* ordered In₀.₈₇₅Al₀.₁₂₅As in F4̄3m, no. 216, point defect Pᵢ: r²SCAN+rVV10, against HSE06's band edges defect's donor level, below the conduction-band bottom 0.56 eV, defect's deepest level, from the nearer band edge 0.14 eV
* In₄SnSe₄ in Pa3̄, no. 205, point defect Liᵢ: a hydrogen-like model (on r²SCAN's band mass) (remark: a hydrogen-like estimate) defect's donor level, below the conduction-band bottom 0.01 eV, defect's deepest level, from the nearer band edge 0.01 eV
* Cu₂ZnSiSe₂S₂ in C2, no. 5, copper-site vanadium: r²SCAN, against HSE06's band edges defect's donor level, below the conduction-band bottom 0.35 eV, defect's deepest level, from the nearer band edge 0.35 eV, peak of the defect's emission 1.56 eV, defect's classical barrier to capture 4.12 eV
* Cu2ZnSiTe3S in Cm, Bi on Si's site: r²SCAN, against HSE06's band edges defect's donor level, below the conduction-band bottom 0.93 eV, defect's acceptor level, above the valence-band top 0.49 eV, defect's deepest level, from the nearer band edge 0.49 eV, peak of the defect's emission 0.47 eV, defect's classical barrier to capture 0.36 eV
* zinc orthosilicate-IV, point defect Au_Zn: r²SCAN, against HSE06's band edges defect's donor level, below the conduction-band bottom 2.98 eV, defect's acceptor level, above the valence-band top 2.50 eV, defect's deepest level, from the nearer band edge 2.15 eV
* Ag₂CdSiS₄ in I4̄2m, no. 121, point defect Cu_Ag: r²SCAN, against HSE06's band edges defect's donor level, below the conduction-band bottom 1.91 eV, defect's deepest level, from the nearer band edge 0.19 eV, peak of the defect's emission 1.72 eV, defect's classical barrier to capture 3.90 eV
* MgZnSi2As4 in I-4, Sb on Si's site: r²SCAN, against HSE06's band edges defect's donor level, below the conduction-band bottom 0.54 eV, defect's acceptor level, above the valence-band top 1.71 eV, defect's deepest level, from the nearer band edge 0.54 eV
* antiperovskite Sr3SbN in Pm-3m, interstitial Ag: a hydrogen-like model (on r²SCAN's band mass) (remark: a hydrogen-like estimate) defect's donor level, below the conduction-band bottom 0.01 eV, defect's deepest level, from the nearer band edge 0.01 eV
* orthorhombic lead zirconium oxide, point defect Cr_Zr: r²SCAN, against HSE06's band edges defect's donor level, below the conduction-band bottom 2.81 eV, defect's acceptor level, above the valence-band top 1.22 eV, defect's deepest level, from the nearer band edge 1.22 eV, peak of the defect's emission 1.57 eV, defect's classical barrier to capture 0.57 eV
* CaSi₂O₅ in P1̄, no. 2, point defect Clᵢ: r²SCAN, against HSE06's band edges defect's donor level, below the conduction-band bottom 4.43 eV, defect's acceptor level, above the valence-band top 2.50 eV, defect's deepest level, from the nearer band edge 2.50 eV
* yttrium gallium garnet (YGG), point defect Si_Ga: a hydrogen-like model (on r²SCAN's band mass) (remark: a hydrogen-like estimate) defect's donor level, below the conduction-band bottom 0.03 eV, defect's deepest level, from the nearer band edge 0.03 eV
* barium metasilicate in R3̄m, no. 166, point defect Cuᵢ: r²SCAN, against HSE06's band edges defect's donor level, below the conduction-band bottom 1.56 eV, defect's acceptor level, above the valence-band top 3.75 eV, defect's deepest level, from the nearer band edge 1.56 eV
* TaON in C2/m, interstitial Ni: r²SCAN, against HSE06's band edges defect's donor level, below the conduction-band bottom 1.00 eV, defect's deepest level, from the nearer band edge 1.55 eV
* Sb8Se9S3 in P-1, Fe on Sb's site: r²SCAN+rVV10, against HSE06's band edges defect's donor level, below the conduction-band bottom 1.37 eV, defect's acceptor level, above the valence-band top 0.95 eV, defect's deepest level, from the nearer band edge 0.54 eV
* rhombohedral C60 polymer (C), substitutional manganese dopant: r²SCAN+rVV10, against HSE06's band edges defect's donor level, below the conduction-band bottom 0.48 eV, defect's deepest level, from the nearer band edge 0.48 eV
* ordered In₁.₅Al₀.₅O₃ in R3̄, no. 148, point defect Beᵢ: a hydrogen-like model (on r²SCAN's band mass) (remark: a hydrogen-like estimate) defect's donor level, below the conduction-band bottom 0.03 eV, defect's deepest level, from the nearer band edge 0.12 eV
* Zn₂Ga₂O₅ in R3m, no. 160, point defect Clᵢ: r²SCAN, against HSE06's band edges defect's donor level, below the conduction-band bottom 0.87 eV, defect's deepest level, from the nearer band edge 0.87 eV, defect's acceptor level, above the valence-band top 2.13 eV
* ordered Cd₀.₅Zn₀.₅GeP₂ in I4̄, no. 82, point defect Gaᵢ: r²SCAN, against HSE06's band edges defect's donor level, below the conduction-band bottom 0.21 eV, defect's acceptor level, above the valence-band top 1.64 eV, defect's deepest level, from the nearer band edge 0.65 eV
* ordered Ga₀.₈₇₅Al₀.₁₂₅P in F4̄3m, no. 216, gallium-site vanadium: r²SCAN, against HSE06's band edges defect's donor level, below the conduction-band bottom 2.20 eV, defect's acceptor level, above the valence-band top 1.78 eV, defect's deepest level, from the nearer band edge 0.49 eV
* indium(II) sulfide in Pnnm, no. 58, point defect Ge_S: r²SCAN, against HSE06's band edges defect's donor level, below the conduction-band bottom 1.35 eV, defect's acceptor level, above the valence-band top 1.14 eV, defect's deepest level, from the nearer band edge 1.06 eV
* Y4C7 in P21/c, interstitial Zn: a hydrogen-like model (on r²SCAN's band mass) (remark: a hydrogen-like estimate) defect's donor level, below the conduction-band bottom 0.00 eV, defect's deepest level, from the nearer band edge 0.01 eV
* PdSiSe₃ in C2/m, no. 12, point defect Naᵢ: a hydrogen-like model (on r²SCAN+rVV10's band mass) (remark: a hydrogen-like estimate) defect's donor level, below the conduction-band bottom 0.08 eV, defect's deepest level, from the nearer band edge 0.08 eV
* zircon-type scandium orthophosphate in I4₁/amd, no. 141, point defect Naᵢ: r²SCAN, against HSE06's band edges defect's donor level, below the conduction-band bottom 0.96 eV, defect's deepest level, from the nearer band edge 0.96 eV
* YDS in P2₁/m, no. 11, point defect Agᵢ: r²SCAN, against HSE06's band edges defect's donor level, below the conduction-band bottom 1.90 eV, defect's acceptor level, above the valence-band top 5.17 eV, defect's deepest level, from the nearer band edge 1.90 eV
* CdSnSb2 in I-42d, interstitial Cu: a hydrogen-like model (on r²SCAN+rVV10's band mass) (remark: a hydrogen-like estimate) defect's donor level, below the conduction-band bottom 0.00 eV, defect's deepest level, from the nearer band edge 0.00 eV
* TiGeTe₆ in C2/m, no. 12, point defect Gaᵢ: a hydrogen-like model (on r²SCAN+rVV10's band mass) (remark: a hydrogen-like estimate) defect's donor level, below the conduction-band bottom 0.00 eV, defect's deepest level, from the nearer band edge 0.00 eV
* SiSeS in P2₁/c, no. 14, point defect Fe_Si: r²SCAN+rVV10, against HSE06's band edges defect's donor level, below the conduction-band bottom 3.33 eV, defect's acceptor level, above the valence-band top 1.29 eV, defect's deepest level, from the nearer band edge 1.29 eV
* MgBeSn₂P₄ in I4̄, no. 82, point defect Clᵢ: r²SCAN, against HSE06's band edges defect's donor level, below the conduction-band bottom 0.88 eV, defect's acceptor level, above the valence-band top 1.85 eV, defect's deepest level, from the nearer band edge 0.88 eV
* ordered BeTe₀.₇₅Se₀.₂₅ in P4̄m2, no. 115, point defect Pb_Se: r²SCAN, against HSE06's band edges defect's donor level, below the conduction-band bottom 1.86 eV, defect's acceptor level, above the valence-band top 1.64 eV, defect's deepest level, from the nearer band edge 0.99 eV
* ordered Ga₀.₂₅Al₀.₇₅P in P4̄3m, no. 215, point defect v_Ga: r²SCAN, against HSE06's band edges defect's donor level, below the conduction-band bottom 1.31 eV, defect's acceptor level, above the valence-band top 1.01 eV, peak of the defect's emission 1.21 eV, defect's classical barrier to capture 1.53 eV
* InAlN2 in Pna21, interstitial Mg: a hydrogen-like model (on r²SCAN's band mass) (remark: a hydrogen-like estimate) defect's donor level, below the conduction-band bottom 0.03 eV, defect's deepest level, from the nearer band edge 0.12 eV
* gallium(III) nitride, gallium-site vanadium: r²SCAN, against HSE06's band edges defect's donor level, below the conduction-band bottom 1.21 eV, defect's deepest level, from the nearer band edge 1.37 eV